Simulation summary

Crystal; Case; Method; Remark; ⁶⁷Zn quadrupolar coupling constant C_Q [MHz]; ηQ
amorphous InGaZnO4 of low density (5.53 g/cm³); Zn atom (bonded to 4 O at 1.86 to 2.13 Å), defect-free, quenched sample 5; r2SCAN; "such values missed their lab check; a learned potential made the glass; the sign means little, as η is near 1"; 26.9; 0.90